Simulation summary

Task: estimate the PBEsol+SOC result for a (111) film of Pt (about 9 Å thick, with Co for the outermost Pt).
Answer: work function 4.84 eV

Q: What does rMS-RPBEl give for the (110) surface of WN (Pm-3m) (9.6 Å film)?
A: The work function is 3.38 eV.
As measured, WN (phase not stated) has a work function of 5 eV.